{"formula": "Ru2 Sc1 Zr1(110)", "sg": "Fm-3m", "case": "film thickness 9.0 Å", "xc": "DFT (PBEsol)", "surface energy σ [J m-2]": 2.4}
{"formula": "La4 O2 Sn3 Sr2(101)", "sg": "I4/mmm", "case": "film thickness 9.7 Å", "xc": "vdW-DF-C09", "remark": "doubtful: it includes the strain energy of another functional's geometry", "surface energy σ [J m-2]": 1.0}
{"formula": "ordered InP0.5Sb0.5(010)", "sg": "P2_1/m", "case": "film thickness 11.0 Å", "xc": "hybrid DFT (HSE06)", "remark": "doubtful: it includes the strain energy of another functional's geometry", "surface energy σ [J m-2]": 0.3}
{"formula": "Hf1 Ru1 Si1(010)", "sg": "Pnma", "case": "film thickness 6.1 Å", "xc": "DFT (r2SCAN)", "surface energy σ [J m-2]": 2.6}
{"formula": "Ag1 Au1 Br4 Cl2 Cs2(100)", "sg": "I4/mmm", "case": "film thickness 3.8 Å", "xc": "DFT (r2SCAN)", "surface energy σ [J m-2]": 0.2}
{"formula": "LaNi4In6", "sg": "I-42m", "case": "(001) surface, 4.7 Å film", "xc": "DFT (PBEsol)", "surface energy σ [J m-2]": 1.3}
{"formula": "Ag2Se", "sg": "Pnma", "case": "(100) surface, 10.5 Å film", "xc": "PET-OMAD-S (machine-learned potential)", "remark": "doubtful: the cells may differ in a second way, such as a distortion that only some of them made, so their differences needn't come from the stated change", "surface energy σ [J m-2]": 0.2}
{"formula": "In2 Pd3 Zn1(101)", "sg": "P4/mmm", "case": "film thickness 9.0 Å", "xc": "DFT (PBEsol)", "surface energy σ [J m-2]": 1.5}
{"formula": "orthorhombic PdSn(110)", "case": "film thickness 8.3 Å", "xc": "r2SCAN+SOC", "remark": "doubtful: it includes the strain energy of another functional's geometry", "surface energy σ [J m-2]": 1.2}
{"formula": "Bi2 Cd1 K4(11-20)", "sg": "R-3m", "case": "film thickness 9.1 Å", "xc": "DFT-LDA", "remark": "doubtful: it includes the strain energy of another functional's geometry", "surface energy σ [J m-2]": 0.3}
{"formula": "La3 Ni1 Sn1(10-10)", "sg": "P6_3/mmc", "case": "film thickness 6.4 Å", "xc": "hybrid DFT (HSE06)", "remark": "doubtful: it includes the strain energy of another functional's geometry", "surface energy σ [J m-2]": 0.6}
{"formula": "YbHg2", "sg": "P6/mmm", "case": "(11-20) surface, 9.7 Å film", "xc": "HSE03", "remark": "doubtful: it includes the strain energy of another functional's geometry", "surface energy σ [J m-2]": 0.7}
{"formula": "As2 Ga3 P1(100)", "sg": "C2", "case": "film thickness 11.8 Å", "xc": "MS0", "remark": "doubtful: it includes the strain energy of another functional's geometry", "surface energy σ [J m-2]": 0.8}
{"formula": "Mn1 Pt2 Zn8(010)", "sg": "Immm", "case": "film thickness 7.0 Å", "xc": "DFT (r2SCAN)", "remark": "not the ground state", "surface energy σ [J m-2]": 0.9}
{"formula": "Ga2 In1 Te4(101)", "sg": "I-42m", "case": "film thickness 10.9 Å", "xc": "AM05", "remark": "doubtful: it includes the strain energy of another functional's geometry", "surface energy σ [J m-2]": 0.2}
{"formula": "Au1 Ca6 Pt5(001)", "sg": "Immm", "case": "film thickness 7.3 Å", "xc": "HISS", "remark": "doubtful: it includes the strain energy of another functional's geometry", "surface energy σ [J m-2]": 0.8}